{"compound": "Cu2V2O7", "space_group": "P-1", "system": "(001) surface, ending in half a plane of Cu over O, 2 O and V", "method": "r2SCAN", "atom-projected moment m of the Cu atoms closest to the surface [μ_B]": 0.58}
{"compound": "SnFeCu2S4(101)", "space_group": "I-42m", "system": "half a layer of Sn termination above S", "method": "r2SCAN", "atom-projected moment m of the Fe atoms closest to the surface [μ_B]": 3.42}
{"compound": "Co13Fe2(120)", "space_group": "P-1", "system": "Co13Fe2 termination above Co13Fe2", "method": "r2SCAN", "atom-projected moment m of the Co atoms closest to the surface [μ_B]": 1.98, "atom-projected moment m of the Fe atoms closest to the surface [μ_B]": 3.12}
{"compound": "Ca2CoRhO6", "space_group": "P-1", "system": "(010) surface, ending in half a plane of Co over O", "method": "r2SCAN", "atom-projected moment m of the Co atoms closest to the surface [μ_B]": 2.48, "atom-projected moment m of the Rh atoms closest to the surface [μ_B]": 0.74}
{"compound": "RuAgO3(0001)", "space_group": "R-3", "system": "Ag termination above 3 O", "method": "r2SCAN", "atom-projected moment m of the Ru atoms closest to the surface [μ_B]": 1.34}
{"compound": "filled skutterudite Fe4UP12(110)", "system": "half a layer of Fe2P2 termination above 2 P", "method": "r2SCAN", "atom-projected moment m of the U atoms closest to the surface [μ_B]": 1.51}
{"compound": "Zr2MnSe4(001)", "space_group": "C2/m", "system": "Se termination above Zr", "method": "r2SCAN", "atom-projected moment m of the Mn atoms closest to the surface [μ_B]": 4.19}
{"compound": "cubic Laves phase Rh2Gd(111)", "system": "half a layer of Rh termination above Gd", "method": "r2SCAN", "atom-projected moment m of the Gd atoms closest to the surface [μ_B]": 7.10}
{"compound": "MnMgGe(001)", "space_group": "P4/nmm", "system": "Mg termination above Ge", "method": "r2SCAN", "atom-projected moment m of the Mn atoms closest to the surface [μ_B]": 3.61}
{"compound": "RbMnF4·H2O(10-1)", "space_group": "C2/c", "system": "H termination above HO", "method": "r2SCAN+U", "atom-projected moment m of the Mn atoms closest to the surface [μ_B]": 3.23}
{"compound": "V2NiO6(010)", "space_group": "P-1", "system": "3 O termination above V", "method": "r2SCAN+U", "atom-projected moment m of the Ni atoms closest to the surface [μ_B]": 1.63}
{"compound": "Mo2ZnO4(110)", "space_group": "Fd-3m", "system": "half a layer of MoO2 termination above ZnMoO2, MoO2 and ZnMoO2", "method": "r2SCAN+U", "atom-projected moment m of the Mo atoms closest to the surface [μ_B]": 1.93}